AlBN2 (Cm), (010) surface, 4.0 Å film
functional: DFT-PBE
E_vac − E_CBM: 3.7 eV

B1 HfC
functional: DFT (LDA)
a-axis length: 4.578 Å
measured: a = 4.643 Å (NaCl type)

YSc4GaN6 (Cmmm)
functional: DFT-PBEsol
remark: doubtful: the gap is so narrow that the bands may be crossed or inverted
calculated bandgap energy: 0.1 eV

Cd2HgSTe2 (Imm2), (010)-oriented surface, film thickness 8.9 Å
functional: PET-MAD-S 1.6+D3(BJ) (machine-learned potential)
surface energy per unit area: 0.3 J/m²

Mg2Ni3P (R-3m), neutral P vacancy, 24-atom cell, from the pure elements
functional: DFT-PBEsol
remark: doubtful: it includes the strain energy of another functional's geometry
ΔEf: 3.4 eV

FeCoO4 (P2/m), sheet, 1 layer
functional: PBE+D3(BJ)
DOS near EF (about ±0.2 eV): 0.585 states/eV per atom
electron spin polarization in an energy window around EF: -92.59 %
largest single-site spin moment (m_max): 2.038 μ_B

ilmenite-type ZnSnO3 (R-3)
functional: rigid-ion Morse (force field)
shear modulus (VRH average): 58.55 GPa
Young's modulus (Voigt–Reuss–Hill average): 155.3 GPa
C11: 289.8 GPa
C12: 114.2 GPa
C13: 78.78 GPa
C33: 232.1 GPa

Si-III, neutral Si interstitial, supercell size: 32 atoms
functional: DFT-PBE
calculated energy gap between occupied and unoccupied states: 0.000 eV